Calculated properties

formula  symmetry  case  method  remark  isotropic ⁶⁹Ga hyperfine coupling a [MHz]  axial ⁶⁹Ga hyperfine coupling b (A∥ = a + 2b) [MHz]
GaN (gallium nitride)  -  Mn(Ga)-V(Ga), charge -2, spin 3/2, about Cs symmetry, nucleus: Ga with 4 N at 1.94 to 1.95 Å, 3.2 Å from the atom with the most spin, mean of 2 alike, the higher in isotropic coupling's size of 2 such  r²SCAN on HSE06 geometries  may be spin-contaminated; the isotropic part lacks core polarization; in a test radical the isotropic part was over 25% off the all-electron value  19.5  1.44
β-gallium oxide  No. 12  Hf(Ga)-V(Ga), charge -1, spin 1/2, on the Ga site with 4 O at a mean 1.84 Å and the Ga site with 4 O at a mean 1.84 Å, about Cs symmetry, nucleus: Ga with 6 O at 1.93 to 2.11 Å, 1.99 Å from the atom with the most spin, mean of 2 alike  PBEsol on HSE06 geometries  this charge is never the stable one; the isotropic part lacks core polarization  -90.3  -0.49